First-principles data

crystal; symmetry; system; method; remark; formation energy [eV/atom]; measured
GaAl7O12; No. 148; -; r²SCAN; -; -3.15; -
Ti2CS; No. 194; -; r²SCAN; -; -1.43; -
GeSe2; Fdd2; -; r2SCAN+rVV10; -; -0.29; GeSe2 (phase not stated): formation enthalpy = -93.2 kJ/mol (298.15 K)
Co1.5Ni0.5B; I4/mcm; random alloy; r²SCAN; -; -0.19; -
Y1.5In4.5WO12; R-3; random alloy; r²SCAN; -; -2.35; -
Ni0.125Cu0.875WO4; No. 13; random solid solution; r2SCAN+U; The cell didn't keep the structure that is given, since it was strained by 6%, so its values are those of a distorted form; -1.76; -
Ta0.5Ti1.5GaC; No. 194; random solid solution; r²SCAN; -; -0.81; -
SrCa(O2)2; No. 5; -; r²SCAN; -; -2.11; -